[PW91] Pt2Al3 (space group P-3m1): density of states within about 0.2 eV of the Fermi level = 0.178 states/eV per atom
[r²SCAN] RuIrAgCu (space group P3m1): density of states within about 0.2 eV of the Fermi level = 0.740 states/eV per atom, mean Fermi velocity = 4.841 10⁵ m/s, Drude plasma energy (mean over directions) = 6.289 eV, Drude plasma energy (in the basal plane) = 6.835 eV, Drude plasma energy (along c) = 5.022 eV, resistivity times mean free path, ρλ (mean over directions) = 7.303 10⁻¹⁶ Ω m²